Compound	Symmetry	Functional	Result
FeGe2	Fm-3m	r²SCAN	iron 3d density of states at the Fermi energy per eV per iron atom 1.00; germanium 4s density of states at the Fermi energy per eV per germanium atom 0.045; germanium 4p density of states at the Fermi energy per eV per germanium atom 0.19
C10H14ClMnN5O5	P-1	r²SCAN+rVV10	hydrostatic pressure coefficient of the energy gap -51.6 meV/GPa; computed volumetric deformation potential of the energy gap 1.07 eV; computed V(∂Eg^dir/∂V) 0.92 eV; volume scaling exponent of the magnetic moment -0.03; bulk modulus under hydrostatic loading 20.6 GPa
MgZn2-type Re2Sc	-	r²SCAN	plasma frequency 4.08 eV; vF,rms 4.07 ×10⁵ m/s; product of electrical resistivity ρ and carrier mean free path λ 13.1 ×10⁻¹⁶ Ω m²; ħω_p,min 3.98 eV; maximum Drude plasma frequency 4.28 eV; ρλ product along the best axis 11.7 ×10⁻¹⁶ Ω m²
CdNi4Dy	F-43m	r²SCAN	plasma frequency 3.39 eV; vF,rms 3.53 ×10⁵ m/s; product of electrical resistivity ρ and carrier mean free path λ 16.0 ×10⁻¹⁶ Ω m²; current spin polarization -29 %